Formula  Space group  Case  Method  Result
C6H14O5  C2, no. 5  3 GPa  DFT (LDA)  mean electron mass 3.22 m_e
TiTaNbMo6  P312, no. 149  -0.75% equibiaxial strain in (0001)  MACE-MPA-0 (machine-learned potential)  energy relative to the unstrained cell 1.761 meV/atom; mean in-plane stress, positive in tension -2.315 GPa